Calculated properties

[DFT (PBEsol)] TiSiO4 (space group Cmmm): effective mass of electrons = 0.80 m_e
[DFT (PBEsol)] orthorhombic intermetallic MnCoPt3Ni3 (space group Pmmm, no. 47), 2 + 2 superlattice: average distance between Co and its 12 nearest neighbours = 2.596 Å
[DFT (LDA)] monoclinic copper nickel indium antimonide (CuNiInSb) (space group Pm, no. 6), 1 + 1 superlattice: formation energy per atom = -0.07 eV/atom
[DFT (r2SCAN)] orthorhombic molybdenum tetraboride (space group Immm, no. 71): formation energy per atom = -0.17 eV/atom